Computed values

According to LDA, Cd$_2$ZnS$_2$Se in Imm2 (remark: doubtful: it includes the strain energy of another functional's geometry) has a formation energy per atom of -0.68 eV per atom.

According to HSE06+D3(BJ), TaHfS2Se2 in C2/m, monoclinic (under biaxial strain of -2.25% in the (100) plane, other dimensions fixed) has a calculated band-gap energy of 0.00 eV.

According to PBEsol+SOC, LaCuGe in P6$_3$/mmc has a density of electronic states g(E) within roughly 0.2 eV on either side of the Fermi level of 0.343 states/eV per atom.

At the r²SCAN+D3(BJ)+SOC level, Cu$_2$HgSiSeS$_2$Te in Cm (remark: doubtful) shows a hole eff. mass (directional harmonic avg.) of 0.828 m_0.